| Compound | Space group | System | Functional | Remark | Principal ¹³C hyperfine coupling constant of smallest magnitude [MHz] | Intermediate-magnitude principal value of the ¹³C hyperfine tensor [MHz] | Largest-magnitude principal component of the carbon-13 HFC tensor [MHz] | Core contribution to A_iso(¹³C) [MHz] |
|---|---|---|---|---|---|---|---|---|
| 4H-silicon carbide | P63mc | (P_Si–C_Si) defect complex, 4H polytype, charge 0, spin 1/2, on the quasi-cubic site of Si and the quasi-cubic site of Si, about C1 symmetry, nucleus: C with 3 C at 1.56 to 1.57 Å, part of the defect and with the most spin | HSE06 | this charge is never the stable one | 66.7 | 66.8 | 247 | -72.3 |
| cubic boron nitride | - | (H_i–C_N) defect complex, charge -1, spin 1/2, about Cs symmetry, nucleus: C with 4 B at 1.52 to 1.56 Å, part of the defect, 1.52 Å from the atom with the most spin | HSE06 | this charge is never the stable one | -7.32 | -16.3 | -16.7 | -0.14 |
| C | Fd-3m | Ge on C's site next to interstitial C, charge -1, spin 1/2, about Cs symmetry, nucleus: C with 3 C at 1.33 to 1.40 Å, part of the defect and with the most spin | HSE06 | - | 0.51 | 1.28 | 236 | -92.3 |